Calculations on a hexagonal NiMg2Si(11-20) slab (P6_3/mmc) (10.2 Å film) with DFT (r2SCAN) yield a surface energy of 1.2 J/m2.